Calculated properties

At the harmonic transition-state theory on r2SCAN+rVV10//rev-vdW-DF2 level, breakdown of CHCO already adsorbed on molybdenum (321) into CH* and CO* (remark: the same calculation in rev-vdW-DF2 missed its lab check on barriers; the saddle has no imaginary mode on a rigid slab) shows a 200 °C forward rate constant, log10(k/s⁻¹) of 4.0, a 300 °C forward rate constant, log10(k/s⁻¹) of 5.7, a 400 °C forward rate constant, log10(k/s⁻¹) of 6.8 and a log10 of the reverse reaction rate per site in s⁻¹ at unit coverages and 300 °C of 3.6.

At the harmonic transition-state theory on r2SCAN+rVV10//rev-vdW-DF2 level, CH3COH* → CH3CO* + H* on Rh(111) (remark: the same calculation in rev-vdW-DF2 missed its lab check on barriers; the slab's lower magnetic state isn't used) shows a 200 °C forward rate constant, log10(k/s⁻¹) of 9.6, a 300 °C forward rate constant, log10(k/s⁻¹) of 10.2, a 400 °C forward rate constant, log10(k/s⁻¹) of 10.7 and a log10 of the reverse reaction rate per site in s⁻¹ at unit coverages and 300 °C of 3.6.